First-principles data

Within Boltzmann equation in r²SCAN, tetragonal LaBiTh2O4 (space group P4/mmm) (temperature: 300) is found to have a r2SCAN BTE lattice thermal conductivity at 300 K, averaged over x, y and z of 6.57 W/m-K, a lowest directional κL at 300 K (r2SCAN) of 3.16 W/m-K, a r2SCAN anisotropy ratio (max/min) of the lattice thermal conductivity κL at 300 K of 2.6, a mean fractional phonon linewidth ⟨Γ/ω⟩ at T = 300 K from r²SCAN of 1.8 % and an off-diagonal share of the lattice thermal conductivity at 300 K from r2SCAN Boltzmann transport of 2.38 %.
Within r²SCAN+rVV10, a (01-11)-oriented trigonal InBi2 surface (space group P-3m1) is found to have a γ_surf of 0.38 J m-2.
orthorhombic GeB3 (space group Imma) was studied in r²SCAN with the gap of HSE06, with independent particles, where its largest principal refractive index at 1550 nm equals 3.38.
Within r²SCAN, a (11-1)-oriented triclinic AgHg2GaSCl3 surface (space group P-1) is found to have a γ_surf of 0.12 J m-2.
Within r²SCAN, tetragonal TiTaVO6 (space group P42nm) is found to have a volume per atom of 10.8 Å^3/atom.
monoclinic MgSnVO3F3 (space group P21) was studied in r²SCAN, where its modulus of rigidity equals 73 GPa and its modulus of elasticity equals 188 GPa.
tetragonal Ba4PtSb2 (space group I-42d) was studied in HSE06, where its computed minimum direct band gap equals 1.02 eV.
monoclinic BONH2 (space group Cc) (wavelength: 1064) was studied in crystal optics for second-harmonic generation (r²SCAN's bands, shifted to HSE06's gap), where its Δn at 1064 nm equals 0.011.